DFT results

| formula | space group | system | method | remark | result |
|---|---|---|---|---|---|
| cubic KTl₂LuF₆ | #225 | - | HSE06 hybrid DFT | - | computed band gap 6.0 eV |
| trigonal MnAs₂O₆ | #162 | double counting: following, kelvin: 600 | PBEsol+DMFT at 600 K, paramagnetic | - | gap of the paramagnet by DMFT 3.3 eV; paramagnet's largest lasting local moment along one axis by DMFT 4.9 μB; largest instantaneous local moment along one axis by DMFT 4.89 μB |
| monoclinic NiB₂O₄ | #5 | - | r2SCAN+U | - | largest atomic moment 1.68 μB; magnetisation 0.00 T; lead of parallel spins over the best other order -7 meV per magnetic atom |
| cubic Rb₂NiVF₆ | #225 | - | r2SCAN meta-GGA | - | volume 14 Å³/atom |
| tetragonal BaPbTi₂O₆ | #107 | - | DFT (PBE) | - | shear modulus 35.5 GPa; Young's modulus 89 GPa |
| cubic NbMnNi₂ | #225 | - | r2SCAN meta-GGA | - | density 8.21 g/cm³; cohesive energy 4.88 eV/atom; states at Fermi level 0.836 per eV per atom |
| TbMnO3 | Pnma | - | r2SCAN+U | 4f moments left out | magnetic moment 0.8 μB/atom |
| NiRh2O4 | Fd-3m | - | DFT (PBE) | - | magnetic moment 0.3 μB/atom |
| Al | Fm-3m | - | r2SCAN meta-GGA | - | formation energy 0.0 eV/atom |
| trigonal La₂Cd₃As₄ | #156 | - | r2SCAN meta-GGA | - | density 6.22 g/cm³; energy above competing phases -1 meV/atom; cohesive energy 3.45 eV/atom |
| tetragonal CsInSnTe₄ | #82 | - | r2SCAN+rVV10 | - | formation energy -0.5 eV/atom |
| tetragonal Ta₃Al₂ | #127 | - | r2SCAN meta-GGA | - | magnetic moment 0.0 μB/atom |
| orthorhombic ScZnAl | #74 | - | r2SCAN meta-GGA | - | formation energy -0.5 eV/atom |
| hexagonal GdSc₂B₆ | #191 | - | r2SCAN meta-GGA | - | formation energy -0.7 eV/atom |
| hexagonal KPt₆TlB₂ | #191 | - | r2SCAN meta-GGA | - | bulk modulus 165 GPa |
| tetragonal TlMnHI₂ | #123 | - | r2SCAN+U+rVV10 | - | volume 27 Å³/atom |